crystal & case & theory & remark & Hf 4f7/2 binding energy shift relative to the substrate peak [eV] & Hf 4f7/2 BE shift from the substrate line (initial-state part only) [eV] & Hf 4f7/2 XPS shift due to final-state effects, measured from the substrate's own peak [eV] \\
\hline
hydroxylated monoclinic HfO2(001), with 7.6 bridging OH per nm² & surface Hf atom (bonded to 6 O, and to N of the adsorbate; 1.0 Å below the adsorbate-free surface's top heavy atom; one of 2 alike) beside intact adsorbed Hf(NMe2)4, coverage 0.95 per nm² & r²SCAN ΔSCF on r²SCAN+rVV10 geometries & its lab check passed, but had no case like this; at best metastable, as a reacted form is lower; less sure for a transition metal in a compound & -0.16 & -0.20 & 0.04 \\